DFT results

Q: What does r2SCAN+SOC give for conduction electrons in Zr3Pd4As4 (space group Pm, no. 6) (remark: The undoped crystal's own electrons and holes change the coefficient by 10 μV/K or more up to 10²¹ per cm³ at 300 K, up to 10²¹ at 600 K and up to 10²¹ at 900 K, and the second set's often at heavier doping and lower temperature too. Those values, of which some even have their sign reversed, hang on the overlap, and on giving electrons and holes the same relaxation time. r2SCAN can close a real gap. HSE06 gives these bands no gap)?
A: The S at carrier concentration 1e+18 cm⁻³ and T = 300 K is -3 μV K⁻¹, the S at carrier concentration 1e+19 cm⁻³ and T = 300 K is -3 μV K⁻¹, the S at carrier concentration 1e+20 cm⁻³ and T = 300 K is -6 μV K⁻¹ and the S at carrier concentration 1e+21 cm⁻³ and T = 300 K is -16 μV K⁻¹.

Q: What does r2SCAN give for B2 ScRu (space group Pm-3m)?
A: The dω_max/dP is 2.5 cm-1/GPa, the mode Grüneisen parameter γ of the highest optical phonon is 1.78, the min. Grüneisen γ (modes ≥ 50 cm-1) is 1.78 and the B is 151 GPa.

Q: What does r2SCAN and r2SCAN+rVV10 give for Pd2SnO6 (space group C2/m, no. 12)?
A: The static dielectric constant ε0 is 11.7.

Task: estimate the r2SCAN+SOC result for conduction electrons in oldhamite (CaS).
Answer: S at carrier concentration 1e+18 cm⁻³ and T = 300 K -502 μV K⁻¹, S at carrier concentration 1e+19 cm⁻³ and T = 300 K -306 μV K⁻¹, S at carrier concentration 1e+20 cm⁻³ and T = 300 K -130 μV K⁻¹ and S at carrier concentration 1e+21 cm⁻³ and T = 300 K -33 μV K⁻¹